Computed values

Formula  Space group  Case  Method  Remark  Result
monoclinic lithium metaborate(010)  -  slab thickness = 8.7 Å  LAK  doubtful: it includes the strain energy of another functional's geometry  surface energy γ 0.8 J m-2
rhombohedral In₂AlGaSb₄  R3m  Si-on-In substitution (site 1 of 2), sublattice concentration 1/8  GGA-PBE  -  unit-cell parameter a 4.539 angstrom; unit-cell parameter c 44.34 angstrom; mean dopant-site bond length (CN = 4) 2.681 angstrom; ΔV_atom/V_atom -0.914 %
trigonal LiCrPBr  P3m1  S-on-Br substitution, sublattice concentration 1/9  GGA-PBEsol  -  net spin magnetisation per cell 26 Bohr magnetons; maximum site-projected spin moment 2.901 Bohr magnetons
tetragonal Ta₂NbB₂  P4/mbm  -  GGA-PBE  -  volume 13 Å³/atom
monoclinic Sn₄GeSi₃  Pm  Sb-on-Sn substitution (next to 1 Ge and 3 Si), 12.5% Sb substitution  GGA-PBE  -  DOS within ~0.4 eV of E_F 0.213 states/eV per atom
YScN₂  -  (110) film, film thickness ~10 Å, {100}-oriented with respect to the parent cubic axes, Al in place of the outermost Y  LDA  -  VBM depth below vacuum 5.0 eV
trigonal Ga₃AlAs₂Sb₂(11-20)  P3m1  slab thickness = 10.5 Å  GGA-PBEsol  -  CBM depth below vacuum 4.0 eV
tetragonal sodium iron arsenide (NaFeAs)  P4/nmm  -  PET-OMat-S (machine-learned potential)  -  volume 18 Å³/atom
rhombohedral GeBiSbTe₄  R3m  -  LDA  -  bulk modulus B 43 GPa
tetragonal Ni₂Au₃Al₃(110)  P4mm  slab thickness = 6.9 Å  GGA-PBEsol  -  surface energy γ 1.1 J m-2
3R-tantalum disulfide  -  sheet, 2 monolayers  PBE+D3(BJ)  -  energy of cleavage 0.6 J m-2
orthorhombic In₃PSb₂  Pmm2  -  HSE06+D4  -  computed E_g 0.2 eV